Computed values

cluster of 6 Pd atoms on the clean Ti termination of TiN(111), minimum-energy piled-up or vertical arrangement
functional: DFT (PBEsol)
remark: the slab's magnetism may be an artefact
r_min(Pd-Pd) within the cluster: 2.62 Å
minimum distance to surface Ti atoms: 2.49 Å
sum of the Bader charges of the cluster atoms: -3.99 e
Hirshfeld net spin population N↑ − N↓ of the cluster: 0.0 Bohr magnetons
adhesion energy of the cluster to the support, without cluster relaxation energy (positive = attractive): 18.58 eV